Simulation summary

Formula & Symmetry & Method & Result \\
\hline
Al4CuIr2Ru & P4mm, #99 & r²SCAN & density of states N(E) averaged over approximately EF ± 0.2 eV 0.223 states/eV per atom \\
BaSiCl6 & Fm-3m, #225 & GGA-PBEsol & direction-averaged optical dielectric constant 2.642; long-wavelength index of refraction (isotropic average) 1.625; birefringence Δn (ne − no) 0.000 \\